Computed values

TiPt4In in Cmcm, No. 63 / r2SCAN / electronic density of states at the Fermi level N(E_F): 0.45 per eV per atom
Ca2MnPd5Cu2 in P4/mbm, No. 127 / r2SCAN / electronic density of states at the Fermi level N(E_F): 0.27 per eV per atom
CaC6 in P63/mmc, No. 194 / r2SCAN / electronic density of states at the Fermi level N(E_F): 0.21 per eV per atom
Ag2ZnGa3 in Pmm2, No. 25 / r2SCAN / electronic density of states at the Fermi level N(E_F): 0.30 per eV per atom